- cubic CoSi2 (Fm-3m), vanadium on the Si site: RPBE (remark: not checked against measurements) formation energy relative to the most stable V site in the extreme Co-rich limit, where a native defect has zero formation energy 0.57 eV, formation energy relative to the most stable V site in the extreme Si-rich limit, where a native defect has zero formation energy 1.02 eV, ΔEf relative to the most stable V site (midpoint chemical potentials) 0.79 eV
- cubic AlNi (Pm-3m), vanadium on the Al site: RPBE (remark: not checked against measurements) formation energy relative to the most stable V site in the extreme Ni-rich limit, where a native defect has zero formation energy 0.00 eV, formation energy relative to the most stable V site in the extreme Al-rich limit, where a native defect has zero formation energy 0.41 eV, ΔEf relative to the most stable V site (midpoint chemical potentials) 0.00 eV